PdLi2O2 (010) surface (space group Immm, orthorhombic), film thickness 3.8 Å / MACE-MPA-0+D3(BJ) (machine-learned potential) / specific surface energy 1.1 J/m^2
HfZrNbN3 (space group I4mm), (110) surface, 4.5 Å film / PET-OMat-S (machine-learned potential) / specific surface energy 1.1 J/m^2
PdK2C2 (11-20) surface (space group P-3m1, trigonal), film thickness 7.8 Å / DFT-PBE / specific surface energy 0.4 J/m^2
hcp Pt (space group P63/mmc), (10-10) surface, 12.0 Å film / DFT-PBE / specific surface energy 1.0 J/m^2; vs observed: Pt (Fm-3m): mean surface energy = 2.28 J/m² (polycrystal)
Ti2FeS4 (001) surface (space group C2/m, monoclinic), film thickness 5.0 Å / DFT (LDA) (remark: doubtful) / specific surface energy 1.8 J/m^2
Sc2TiSiO7 (space group Cm), (010) surface, 8.7 Å film / DFT-PBEsol / specific surface energy 1.3 J/m^2
rhombohedral elemental antimony (0001) surface (space group R-3m, rhombohedral), film thickness 18.4 Å / DFT-PBEsol / specific surface energy 0.3 J/m^2
MnP-type platinum monosilicide (010) surface, film thickness 7.2 Å / CHGNet 0.3.0 (machine-learned potential) / specific surface energy 0.7 J/m^2
FeCoNi (space group I4mm), (110) surface, 5.2 Å film / SevenNet-0 (machine-learned potential) / specific surface energy 2.0 J/m^2
Ga2NP (11-20) surface (space group P3m1, trigonal), film thickness 5.3 Å / DFT-PBE / specific surface energy 0.5 J/m^2
Ru2NbTi (110) surface (space group P4/mmm, tetragonal), film thickness 4.3 Å / MACE-MPA-0 (machine-learned potential) / specific surface energy 2.1 J/m^2
cadmium(II) telluride (110) surface, film thickness 11.5 Å / DFT-PBE (remark: doubtful: it includes the strain energy of another functional's geometry) / specific surface energy 0.2 J/m^2
Sn2ZnNa6 (010) surface (space group C2/m, monoclinic), film thickness 8.1 Å / DFT (r2SCAN) (remark: doubtful: it includes the strain energy of another functional's geometry) / specific surface energy 0.5 J/m^2
rocksalt tantalum monocarbide (110) surface (space group Fm-3m, cubic), film thickness 9.5 Å / DFT-PBE / specific surface energy 3.2 J/m^2; vs observed: TaC (phase not stated): mean surface energy = 1.29 J/m² (1373 K)
NbAs2 (space group C2/m), (100) surface, 16.4 Å film / DFT-PBE / specific surface energy 1.4 J/m^2
Al2GaPAs2 (100) surface (space group Imm2, orthorhombic), film thickness 8.0 Å / PET-MAD-S 1.6+D3(BJ) (machine-learned potential) / specific surface energy 1.0 J/m^2
GeZrO4 (100) surface (space group Cmmm, orthorhombic), film thickness 13.1 Å / DFT (r2SCAN) / specific surface energy 1.0 J/m^2
NbSiAs (100) surface (space group P4/nmm, tetragonal), film thickness 10.4 Å / MACE-MPA-0 (machine-learned potential) / specific surface energy 1.9 J/m^2
Pb6S5Se (100) surface (space group C2/m, monoclinic), film thickness 12.8 Å / DFT (r2SCAN) (remark: doubtful: it includes the strain energy of another functional's geometry) / specific surface energy 0.3 J/m^2
ordered In0.5Al0.5N (11-20) surface (space group P3m1, trigonal), film thickness 8.3 Å / DFT-PBEsol / specific surface energy 1.5 J/m^2
Ga2AlSb3 (space group P3m1), (11-20) surface, 8.6 Å film / SevenNet-0+D3(BJ) (machine-learned potential) / specific surface energy 0.6 J/m^2
Al2NP (space group P3m1), (11-20) surface, 3.5 Å film / DFT (LDA) (remark: doubtful: it includes the strain energy of another functional's geometry) / specific surface energy 0.6 J/m^2
elemental silver (001) surface, film thickness 4.1 Å / DFT-PBEsol / specific surface energy 1.1 J/m^2; vs observed: Ag (Fm-3m): mean surface energy = 1.13 J/m² (solid-vapor)
SnGe2SeTe2 (11-20) surface (space group P3m1, trigonal), film thickness 6.3 Å / PW91 (remark: doubtful: it includes the strain energy of another functional's geometry) / specific surface energy 0.3 J/m^2